First-principles data

Crystal	Symmetry	Case	Method	Result
MgBiVO5	P21/c	+1.6% biaxial strain in the (001) plane	r²SCAN	theoretical smallest valence-to-conduction band gap at the same k-point 3.450 eV
hexagonal yttrium orthoaluminate	P6_3/mmc	uniaxial [1-100] strain of -1.6%	r²SCAN	hole effective mass mh* harmonically averaged over directions 1.239 m₀; energy relative to the unstrained structure 1.804 meV per atom; uniaxial stress (+ tensile, − compressive) -2.900 GPa